Rb3AuSn4 (space group Pmmn), (100) surface, 7.1 Å film by MACE-MPA-0+D3(BJ) (machine-learned potential) => surface energy per unit area 0.32 J m⁻²
lithium iron dioxide (space group Cmcm, orthorhombic) by PBEsol => density of states N(E) averaged over approximately EF ± 0.4 eV 0.606 states/eV per atom
FePtNi (space group C2, monoclinic) by PBEsol => mean atomic volume 12.4 Å3/atom
matlockite-type cerium(III) oxychloride (100), 6.0 Å film by PBEsol => total magnetic moment per atom 0.33 μB/atom
Na2HgSnSe4 (space group I-4), (100) surface, 16.8 Å film by HSE06 => mean distance to the closest neighbouring atom 2.622 angstrom, extent of the slab's atomic coordinates along the surface normal 16.14 angstrom, smallest interatomic separation 2.472 angstrom
wurtzite InP (space group P63mc), Ir substituting for In, 1 in 18 by r2SCAN => cell parameter a 4.146 angstrom, c lattice constant 6.808 angstrom, ⟨d⟩ from the doped site to its 4 NNs 2.287 angstrom, volume change per atom -1.631 %
Nb2Ru (space group P-3m1, trigonal) by PET-OMat-S (machine-learned potential) => single-crystal elastic constant C44 96.17 GPa, Poisson's ratio (Hill) 0.326, isotropic aggregate VP 5.815 km/s, speed of sound (shear waves, polycrystal) 2.958 km/s, Debye temperature derived from elastic moduli 386.1 K
CsYIn2Br6 (space group R3, rhombohedral), neutral indium interstitial (In_i), 30-atom cell by PBEsol => net spin magnetic moment per cell 1 μ_B, maximum atom-resolved spin moment 0.175 μ_B
CdHg2ZnS4 (100) (space group I-42m, tetragonal), 5.7 Å film by SevenNet-0 (machine-learned potential) => surface energy per unit area 0.56 J m⁻²
HfPtPd2 (space group P4/mmm, tetragonal), neutral hafnium monovacancy (V_Hf), 32-atom cell, from the pure elements by PBEsol => E_form 4.31 eV
Co8Cu (space group I4/mmm, tetragonal) by SevenNet-l3i5 (machine-learned potential) => softest optical mode frequency at q = 0 (negative if unstable) 131.3 1/cm
Sc5Bi4Se, (001) slab, about 15 Å thick (on the ordered crystal's own axes), with Sb for the outermost Bi by BLYP => density of states N(E) averaged over approximately EF ± 0.2 eV 0.280 states/eV per atom
Y2Zn2In (space group P4/mbm, tetragonal), lutetium-for-yttrium substitution (Lu_Y), 1 in 12 by r2SCAN => ΔE_sub 0.16 eV
La4GeP2 (space group Cmcm, orthorhombic) by HSE06 => theoretical band gap 0.00 eV
Rh4Co (space group I4/m, tetragonal) by HSE06 => density of states N(E) averaged over approximately EF ± 0.4 eV 0.655 states/eV per atom, spin polarization P close to the Fermi level 7.34 %, maximum atom-resolved spin moment 2.486 μ_B
B-type scandium(III) oxide, cadmium-for-scandium substitution (Cd_Sc) (site 2 of 3), 1 in 18 by PBEsol => ΔE_sub 8.18 eV
YbAgGe (space group P-62m, hexagonal) by PBEsol => density of states N(E) averaged over approximately EF ± 0.4 eV 4.107 states/eV per atom, G_VRH 38.71 GPa, VRH Young's modulus 100.0 GPa, single-crystal elastic constant C11 120.9 GPa, single-crystal elastic constant C12 51.41 GPa, single-crystal elastic constant C13 66.07 GPa; vs measured: C11 61.8 GPa (ZrNiAl type, single crystal, 4.2 K, ultrasonic phase comparison)
Cd5Zn5S8Se2 (space group Cm, monoclinic), neutral selenium monovacancy (V_Se) (site 2 of 2), 40-atom cell by PBEsol => theoretical largest energy gap near the Fermi level 1.413 eV, theoretical energy of the lowest unoccupied state relative to the highest occupied state 1.413 eV
Sc2MnS4 (space group C2/m), Cu substituting for Mn, 1 in 4 by r²SCAN+rVV10 (remark: doubtful: it includes the strain energy of another functional's geometry) => ΔE_sub 2.40 eV
Cd6S5Se (space group C222) by AM05 => me* 0.11 m_0
CaY2Te3, (010) slab, about 9 Å thick, with Pb for the outermost Ca by PBEsol => density of states N(E) averaged over approximately EF ± 0.2 eV 0.701 states/eV per atom
ordered In0.8Ga0.2As (space group I-4, tetragonal) by r2SCAN (remark: doubtful: the gap is so narrow that the bands may be inverted) => me* 0.01 m_0
BaAuAl6 (space group P4/mmm, tetragonal), neutral aluminum interstitial (Al_i), 32-atom cell, from the pure elements by PBEsol+D3(BJ) (remark: doubtful: it includes the strain energy of another functional's geometry) => E_form 0.75 eV
TaNbMoMn (space group P4mm, tetragonal), chromium-for-manganese substitution (Cr_Mn), 1 in 8 by PBEsol => ΔE_sub 0.31 eV
Ti4Nb3Pd (space group Pmmm, orthorhombic), neutral titanium on the niobium site (Ti_Nb) (8-fold site), 32-atom cell, from the pure elements by PET-MAD-S 1.6 (machine-learned potential) => E_form -0.01 eV
CaCu2GaGe (space group Imm2, orthorhombic) by PBEsol => mean atomic volume 17.0 Å3/atom
TiMo3Te8 (space group Cm, monoclinic), iodine-for-tellurium substitution (I_Te) (site 1 of 4), 1 in 16 by PET-MAD-S 1.6 (machine-learned potential) (remark: doubtful: it includes the strain energy of another functional's geometry) => ΔE_sub -0.26 eV
InGa5S6 (space group P3m1, trigonal), cadmium-for-indium substitution (Cd_In), 1 in 4 by vdW-DF-cx (remark: doubtful: the moment doesn't fit the electron count, so bands are partly filled on this k-mesh) => net spin magnetic moment per cell 0.899 μ_B, maximum atom-resolved spin moment 0.078 μ_B
In5Al3As6Sb2 (space group P1, triclinic), neutral antimony interstitial (Sb_i), 32-atom cell by r2SCAN (remark: doubtful: the cell, or its vacuum, may be too small for this result) => maximum displacement of a host atom from its unrelaxed position 1.456 angstrom
LaZn2GaGe (space group P4/nmm, tetragonal), neutral germanium monovacancy (V_Ge), 40-atom cell by HSE06 => density of states N(E) averaged over approximately EF ± 0.4 eV 0.219 states/eV per atom
Hf2Ti2Ni4Si3Ge (space group Cm, monoclinic) by HSE06 => theoretical band gap 0.90 eV
Cu2ZnSnSe4 (space group I-42m), Ca substituting for Sn, 1 in 4 by HSE06 => theoretical energy of the lowest unoccupied state relative to the highest occupied state 0.000 eV